First-principles data

Hf substituting for Li in LiZr3 in I4/mmm (1 in 8) was studied in SevenNet-l3i5 (machine-learned potential), where its substitution energy E_sub equals -0.49 eV.

Substitutional Zr (Zr_Ta) (16-fold site) in hexagonal tantalum (Ta) in P63/mmc, No. 194 (1 in 36) was studied in rev-vdW-DF2 (remark: doubtful: it includes the strain energy of another functional's geometry), where its substitution energy E_sub equals -0.02 eV.